First-principles data

Calculations on Pca2₁ Hf₀.₅Zr₀.₅O₂ with 6.25% Ce on the cation sites (stress-free boundary conditions, one quasirandom Hf₁₅Zr₁₅Ce₂O₆₄ simulation cell, whole-cell polarization switching that swaps polar and spacer layers) with r²SCAN (remark: the same calculation in r2SCAN+rVV10 missed its lab check; another path to the same state is lower; real films switch at far lower fields) yield an intrinsic coercive field for forward switching, from the steepest slope of the energy path of 12.8 MV/cm and a theoretical intrinsic coercivity from the steepest slope of the polarization-reversal path, backward of 12.5 MV/cm.
With scalar-relativistic PBE0, we obtain for a two-atom system of uncharged P and Zn in free space (lowest electronic state found, relative to the separated-atom limit) (remark: not checked against measurements) an E_int at R = 0.2 Å of 8560.2 eV, an E_int at R = 0.25 Å of 5355.7 eV, an E_int at R = 0.3 Å of 3495.5 eV, an E_int at R = 0.35 Å of 2349.3 eV, an E_int at R = 0.4 Å of 1633.3 eV and an E_int at R = 0.45 Å of 1176.9 eV.
With ωB97M-V//ωB97X-D3(BJ), we obtain for the formation of the H₂O⁺/Ru(CO)₃⁻ ion pair in electron collisions with free Ru(CO)₃(OH₂) molecules (remark: not checked against measurements) a thermodynamic threshold (T = 0 K) of 11.81 eV.
With RPBE ΔSCF on r2SCAN+rVV10 geometries, we obtain for an N atom (bonded to 2 C and Si) of intact adsorbed SiH3(NiPr2) on pristine NiAl(110) (surface coverage 1.08 nm⁻²) (remark: its lab check passed, but had no case like this; partly dissociated, with a bond stretched by over 18%) a N 1s binding energy (referenced to the Fermi level, calibrated to one measured line) of 398.08 eV.
With ωB97M-V//ωB97X-D3(BJ), we obtain for the gas-phase dissociation GaCl2(StBu) → GaCl2 + StBu (remark: not checked against measurements) an energy required to break the bond at T = 0 K of 3.33 eV.
With r²SCAN, we obtain for an O atom (bonded to 3 In and 1 Zn; 3.23 Å from the defect) at an O vacancy holding one H (charge -1; as H on metal; the missing O was bonded to 2 In and 2 Zn; nearest metals Zn at 1.9 Å, In at 2.1 Å, In at 2.1 Å, Zn at 2.5 Å and In at 3.2 Å) in amorphous In-Ga-Zn-O (In:Ga:Zn = 5:1:6) (remark: not checked against measurements; a learned potential made the glass; it may ionize in a larger cell; metals trap two of the electrons, and in HSE06 such forms are almost never as stable as charge +1; without the cell's charged background, about 0.2 eV higher per unit of positive charge; with the core hole its sign may differ) an initial-state oxygen 1s core-electron binding energy minus its mean value in the film without defects of 0.42 eV and an initial-state oxygen 1s core-electron binding energy minus that of the same atom without the defect of 0.05 eV.
Calculations on a Cl atom (in Cl4Si2; bonded to Si, and to Si of the surface) of reacted Si2Cl6 (split into Cl4Si2 (on Ni and Si) and 2 × Cl (on Si)) on clean NiSi(010) (Pnma setting, b the shortest axis) (surface coverage 0.89 nm⁻²) with r2SCAN on r2SCAN+rVV10 geometries (remark: the thin slab distorts; the surface is metastable, as it has a lower form; other products may be lower) yield a Cl Bader charge (ground state) of -0.74 e, a Q_Bader of Cl (final state, incl. core-hole charge) of -0.12 e and a core-hole-induced increase in the adsorbate's Bader electron count (overestimates CT) of 0.67.
Calculations on an O atom (bonded to 2 In and 2 Zn; 3.91 Å from the defect) at an O vacancy (charge 0; the missing O was bonded to 2 In and 1 Ga; nearest metals In at 1.9 Å, In at 1.9 Å, Ga at 3.0 Å, In at 3.1 Å and Ga at 3.5 Å) in non-crystalline InGaZnO₄ with r²SCAN (remark: not checked against measurements; a learned potential made the glass; with the core hole its sign may differ) yield an initial-state oxygen 1s core-electron binding energy minus its mean value in the film without defects of 0.08 eV and an initial-state oxygen 1s core-electron binding energy minus that of the same atom without the defect of 0.01 eV.